{"compound": "Hf2ZrRh", "space_group": "No. 123", "method": "optB88-vdW", "density of states within about 0.2 eV of the Fermi level [states/eV per atom]": 0.938, "mean Fermi velocity [10⁵ m/s]": 3.528}